First-principles data

| formula | symmetry | method | result |
|---|---|---|---|
| monoclinic Zr3Pd7 | C2/m | r2SCAN | interband ε2 (3 eV) 21; interband ε2 (5 eV) 11 |
| PbTc2O6 | R-3m | HSE06 | sizes of the largest moments within atomic spheres (Tc) 0.93 μB |